At the r²SCAN+rVV10 level, the reaction O-H* + Ru(cymene)(chd) → O-Ru(cymene)(chd·H)* (Ru(cymene)(chd) = (1,3-cyclohexadiene)(p-cymene)ruthenium) at a full inhibitor layer of bis(dimethylamino)dimethylsilane (bound by SiMe2(NMe2)2 + H* → SiC4H12N* + C2H7N; 2.1 per nm²), less one molecule per cell, on amorphous SiO₂ surface with an OH density of 4.1 nm⁻² (1.45 nm² supercell) (remark: one patch of a glass that a learned potential made; the reference layer relaxed to a lower form; the slab has a lower form) shows an interatomic distance between the reacting hydrogen and carbon atoms at the transition state of 1.36 Å, an interatomic distance between the reacting ruthenium and oxygen atoms at the transition state of 3.38 Å, an interatomic distance between the reacting oxygen and hydrogen atoms at the transition state of 1.44 Å and an interatomic distance between the reacting ruthenium and carbon atoms at the transition state of 2.29 Å.